- low-cristobalite SiO2 (101) facet terminated by single silanols at 4.9/nm², C atom (in C12H16HfN; bonded to H, 2 C and Hf; one of 8 alike) of the adsorbed product of the step O-Hf(MeCp)2(OMe)* + NH3 → O-Hf(MeCp)2(NH2)* + MeOH (earlier: Hf(MeCp)2Me(OMe) binds at O-H and loses Me as CH4), at a coverage of 0.61/nm²: r2SCAN ΔSCF on r2SCAN+rVV10 geometries (remark: not checked against measurements; the product may have lower forms) core-level C 1s binding-energy shift (relative to C bonded to H, 2 C and Hf in gaseous Hf(MeCp)2Me(OMe), 1.42, 1.42 and 2.50 Å from its heavy neighbours) 0.38 eV, initial-state part of the C 1s shift (relative to C bonded to H, 2 C and Hf in gaseous Hf(MeCp)2Me(OMe), 1.42, 1.42 and 2.50 Å from its heavy neighbours) 0.89 eV, final-state (screening) part of the C 1s shift (relative to C bonded to H, 2 C and Hf in gaseous Hf(MeCp)2Me(OMe), 1.42, 1.42 and 2.50 Å from its heavy neighbours) -0.51 eV